LAK on r2SCAN geometries predicts that an O atom (bonded to 3 Ga; 3.02 Å from the defect) at an O vacancy (charge 0; the missing O was bonded to 1 Ga and 2 Zn; nearest metals Ga at 1.5 Å, Zn at 1.7 Å, Zn at 1.9 Å, Ga at 2.7 Å and Ga at 2.7 Å) in amorphous InGaZnO4 quenched at 270 K/ps (remark: such values missed their lab check; a learned potential made the glass; includes a lasting rearrangement of the glass) has a NQCC C_Q for ¹⁷O of -3.41 MHz.